Computed values

- stannite-type CdCu2GeTe4: HSE computed gap between filled and empty levels 0.678 eV
- In7P2As4Sb (space group P1): M06-SX computed gap between filled and empty levels 0.000 eV
- Nb2LaRb2O7Cl (space group P4/mmm), nitrogen replacing oxygen (6-fold site), with 7.14% nitrogen: HSE (remark: doubtful: the cell's symmetry or starting geometry may have kept it from a lower structure) computed gap between filled and empty levels 0.000 eV
- TaAs (space group I41md), Cd substituting for Ta, 5.56% Cd: HSE computed gap between filled and empty levels 0.000 eV
- Li2BaMnV2O8 (space group P-3), neutral Li interstitial, 42-atom cell: vdW-DF2 computed gap between filled and empty levels 0.103 eV
- SnPb7S8 (space group P4/mmm), arsenic replacing sulfur (site 3 of 4), 1/16 substitution: r2SCAN+rVV10 computed gap between filled and empty levels 0.000 eV
- beta-zinc(II) oxalate, silver replacing zinc, 1/4 substitution: DD-r2SCANH computed gap between filled and empty levels 3.807 eV, net spin moment of the cell 1 μB, largest spin moment on one atom 0.630 μB
- Sn2GeSi9 (space group P1), indium replacing tin (next to 2 Ge and 2 Si), 1/4 substitution: HSE computed gap between filled and empty levels 0.000 eV
- WCuBa2O6 (space group I4/mmm), chlorine replacing oxygen (5-fold site), 1/24 substitution: PBE0 computed gap between filled and empty levels 0.000 eV, net spin moment of the cell 3 μB, largest spin moment on one atom 0.781 μB
- Nb3TaP4 (space group P1), hafnium replacing tantalum, 1/4 substitution: SG4 computed gap between filled and empty levels 0.000 eV
- Cu3PS4 (space group Pmn21), Hf substituting for Cu (site 1 of 2), 1 in 12: DD-r2SCANH computed gap between filled and empty levels 0.475 eV, net spin moment of the cell 0.998 μB, largest spin moment on one atom 0.224 μB
- Pt5S8Se2 (space group P-3m1), arsenic replacing selenium, 1/6 substitution: rVV10 computed gap between filled and empty levels 0.000 eV
- In7PAs4Sb2 (space group P1): HSE computed gap between filled and empty levels 0.099 eV
- CuFeCl3Br (space group P1), neutral Br vacancy, 24-atom cell: HSE computed gap between filled and empty levels 1.138 eV, net spin moment of the cell 1 μB, largest spin moment on one atom 3.963 μB
- KCr3O8 (space group P-1), neutral O vacancy (site 1 of 3), 36-atom cell: GGA-PBEsol (remark: doubtful: it relaxed to a cell whose proportions differ from the given one's by over 8%) computed gap between filled and empty levels 0.082 eV
- epsilon-indium(II) selenide (space group P-6m2), aluminum replacing selenium (site 1 of 2), 1/16 substitution: rVV10 (remark: doubtful: the moment doesn't fit the electron count, so bands are partly filled on this k-mesh) computed gap between filled and empty levels 0.000 eV
- Sr4RuGaO8 (space group Cmmm): vdW-DF (remark: not the ground state) computed gap between filled and empty levels 0.314 eV
- HgMgS2 (space group Cm), copper replacing magnesium (site 2 of 2), 1/8 substitution: r²SCAN computed gap between filled and empty levels 0.111 eV
- GeSi5 (space group Amm2), gallium replacing germanium, 1/12 substitution: HSE computed gap between filled and empty levels 0.000 eV
- GaInSSe (space group R3m), cobalt replacing indium (next to 1 Ga and 3 S), with 12.5% cobalt: CAM-B3LYP computed gap between filled and empty levels 2.572 eV, net spin moment of the cell 2 μB, largest spin moment on one atom 2.287 μB
- Al3GaP2As2 (space group Amm2), tin replacing arsenic, 1/8 substitution: r²SCAN computed gap between filled and empty levels 0.000 eV
- Al2PSb (space group R3m), germanium replacing antimony (site 2 of 2), 1/8 substitution: SCAN computed gap between filled and empty levels 0.000 eV
- TiCr2NiO6 (space group R3), bismuth replacing titanium, 1/4 substitution: GW (G0W0@HSE06) computed gap between filled and empty levels 2.293 eV
- Mo2STe3 (space group Pmm2), neutral S-on-Mo antisite (site 1 of 4), 24-atom cell: rMS-RPBEl (remark: doubtful: the moment doesn't fit the electron count, so bands are partly filled on this k-mesh) computed gap between filled and empty levels 0.000 eV
- hexagonal chromium disilicide, neutral silicon-site vacancy, 27-atom host supercell: r²SCAN computed gap between filled and empty levels 0.000 eV
- CaN6 (space group Fddd), selenium replacing nitrogen (2-fold site), 1/36 substitution: r²SCAN computed gap between filled and empty levels 1.164 eV
- CaSb (space group P-62m), bismuth replacing antimony (site 2 of 2), 1/18 substitution: HSE computed gap between filled and empty levels 0.000 eV
- Ga2SrTe4 (space group Cccm), lanthanum replacing strontium, with 16.7% lanthanum: GGA-PBEsol computed gap between filled and empty levels 0.000 eV
- Ga3AlAs2Sb2 (space group P1), Ge substituting for Ga (site 2 of 3), 1 in 12: GGA-PBEsol computed gap between filled and empty levels 0.000 eV
- Si2GeSn (space group R3m), neutral silicon-site vacancy (next to 4 Ge), 32-atom host supercell: HSE computed gap between filled and empty levels 0.000 eV
- Ni4Ti3Si4 (space group C2/m), neutral antisite titanium on the nickel sublattice, 33-atom host supercell: GGA-PBEsol computed gap between filled and empty levels 0.000 eV
- RuK2F2Cl4 (space group C2/m): HSE12 computed gap between filled and empty levels 2.859 eV, largest spin moment on one atom 1.372 μB